DFT results

| Crystal | Symmetry | System | Theory | Remark | N↑ − N↓ summed over all Fe atoms [electrons] | N↑ − N↓ summed over all Ga atoms [electrons] | N↑ − N↓ summed over all N atoms [electrons] | N↑ − N↓ summed over all P atoms [electrons] |
|---|---|---|---|---|---|---|---|---|
| wurtzite GaN | P63mc | Fe on Ga's site next to P on N's site, charge +1, spin 2, about C3v symmetry | DD-PBE0 on HSE06 geometries | may be spin-contaminated | 3.53 | 0.12 | 0.52 | -0.17 |